First-principles data

amorphous Ga-Zn oxide (Ga:Zn = 5:1), 12 Zn atoms, defect-free, quenched sample 7 by r2SCAN (remark: not checked against measurements; a learned potential made the glass) => mean initial-state Zn 1s binding-energy shift (of the 8 bonded to 4 O, relative to the mean of all) 0.05 eV, mean initial-state Zn 1s binding-energy shift (of the 4 bonded to 5 O, relative to the mean of all) -0.09 eV